[HISS] N on O's site near the interface of amorphous Al2O3 on amorphous InGaZnO4, 1.4 Å into the amorphous Al2O3 from interface 2, at a site bonded to 3 Al (remark: one site in one model; a metastable level in HSE06; not converged with the cell's size; the same calculation in HSE06 missed its lab check): thermodynamic charge-state transition energy (+2/+1) measured from the valence band top of amorphous InGaZnO4 = 1.84 eV